Relaxed structures from a DFT study of a neutral Y atom on Ga's site in clean GaN(0001)-2×2 with Ga adatoms

They can include metastable forms and reference structures, such as a clean host or a free molecule. Learned potentials proposed many of the starting structures, and made any amorphous part.

A slab (B3F9Ga62H9N60Y), relaxed in r2SCAN+rVV10 with the first 45 atoms held:
144
Lattice="11.0051 0 0 -5.5026 9.5307 0 0 0 27.5" pbc="T T F"
F 0.544 0.077 6
F 2.546 1.078 6
F 7.915 2.021 6
F 6.047 3.254 6
F 8.049 4.255 6
F 2.412 5.198 6
F 0.545 6.431 6
F 2.546 7.432 6
F -3.091 8.375 6
B 1.834 0 6.457
B 7.337 3.177 6.457
B 1.834 6.354 6.457
H 7.337 0 6.987
H -0.917 1.588 6.987
H 4.586 1.588 6.987
H 1.834 3.177 6.987
H -0.917 4.765 6.987
H 4.585 4.765 6.987
H -3.668 6.354 6.987
H -0.917 7.942 6.987
H 4.585 7.942 6.987
N 1.834 0 7.997
N 7.337 0 7.997
N -0.917 1.588 7.997
N 4.586 1.588 7.997
N 1.834 3.177 7.997
N 7.337 3.177 7.997
N -0.917 4.765 7.997
N 4.585 4.765 7.997
N -3.668 6.354 7.997
N 1.834 6.354 7.997
N -0.917 7.942 7.997
N 4.585 7.942 7.997
Ga 3.668 0 8.635
Ga 9.171 0 8.635
Ga 0.917 1.588 8.635
Ga 6.42 1.588 8.635
Ga -1.834 3.177 8.635
Ga 3.668 3.177 8.635
Ga 0.917 4.765 8.635
Ga 6.42 4.765 8.635
Ga -1.834 6.354 8.635
Ga 3.668 6.354 8.635
Ga -4.585 7.942 8.635
Ga 0.917 7.942 8.635
N 0.914 1.594 10.601
N 6.417 1.583 10.583
N -1.837 3.188 10.573
N 3.682 3.18 10.565
N 0.91 4.773 10.573
N 6.416 4.771 10.575
N -1.834 6.354 10.575
N 3.675 6.354 10.583
N 0.914 7.948 10.575
N 6.412 7.923 10.572
N -1.814 9.528 10.572
N 3.659 9.521 10.565
Ga 4.585 1.587 11.234
Ga 10.059 1.59 11.215
Ga 1.847 3.202 11.215
Ga 7.329 3.18 11.218
Ga -0.916 4.763 11.235
Ga 4.593 4.772 11.235
Ga 7.336 6.345 11.234
Ga 1.835 6.362 11.218
Ga -0.91 7.938 11.234
Ga 4.587 7.942 11.234
Ga -3.653 9.505 11.198
Ga 1.825 9.527 11.235
N 9.921 1.587 13.124
N 1.919 3.321 13.124
N -3.585 9.386 13.114
N 4.573 1.59 13.183
N 7.296 3.188 13.17
N -0.912 4.756 13.183
N 4.615 4.794 13.179
N 7.349 6.313 13.179
N 1.845 6.394 13.17
N -0.888 7.912 13.179
N 4.591 7.954 13.183
N 1.795 9.52 13.179
Ga 6.412 1.59 13.822
Ga 3.704 3.22 13.819
Ga 9.115 3.186 13.814
Ga 0.937 4.819 13.814
Ga -1.83 6.346 13.827
Ga 3.671 6.362 13.822
Ga 6.44 7.892 13.814
Ga -1.801 9.488 13.814
Ga 3.614 9.521 13.819
Ga 6.421 4.764 13.855
Ga 0.918 7.941 13.854
Y 0.918 1.586 14.002
N 9.169 0.009 15.765
N 6.422 1.589 15.763
N 3.661 3.183 15.765
N 9.169 3.168 15.762
N 0.926 4.763 15.762
N 6.42 4.766 15.821
N -1.836 6.356 15.766
N 3.667 6.352 15.763
N -4.577 7.947 15.762
N 0.917 7.942 15.821
N -1.842 9.526 15.762
N 0.917 1.589 16.262
Ga 7.344 0.024 16.441
Ga 4.583 1.588 16.424
Ga 7.345 3.154 16.441
Ga -0.916 4.763 16.424
Ga 4.561 4.771 16.441
Ga 1.85 6.335 16.441
Ga -3.653 6.373 16.441
Ga -0.942 7.939 16.441
Ga 4.587 7.944 16.424
Ga 9.975 1.589 16.55
Ga 1.89 3.275 16.551
Ga -3.612 9.434 16.551
N 4.576 1.588 18.295
N -0.912 4.757 18.295
N 4.59 7.95 18.295
N 7.351 0.022 18.409
N 7.351 3.156 18.409
N 4.56 4.764 18.409
N 1.845 6.331 18.409
N -3.658 6.378 18.409
N -0.943 7.945 18.409
N 10.01 1.589 18.5
N 1.873 3.245 18.5
N -3.63 9.464 18.5
Ga 0.917 1.589 18.569
Ga 6.42 4.766 18.733
Ga 0.917 7.943 18.733
Ga 3.702 0.02 19.21
Ga 6.402 1.589 19.163
Ga -1.834 3.216 19.21
Ga 3.702 3.158 19.209
Ga 0.883 4.785 19.21
Ga -1.825 6.339 19.162
Ga 3.677 6.37 19.163
Ga 6.386 7.924 19.21
Ga 3.669 9.493 19.209
Ga 4.635 1.589 20.837
Ga -0.942 4.809 20.837
Ga 4.56 7.9 20.837
